Formula; Case; Method; Remark; per-cell infrared absorption intensity for light polarized normal to the surface [km/mol]
(101) surface of α-cristobalite SiO2 with 4.9 NH2 groups per nm²; band of the symmetric N-H stretch of weakly hydrogen-bonded NH2 bonded to Hf and Si (one mode per cell) at the reacting site after the step N-H* + HfCl4 → N-HfCl3* + HCl, cell area 1.6 nm²; PBEsol; "not checked against measurements; one of several forms of this termination; the product may have lower forms"; 0.6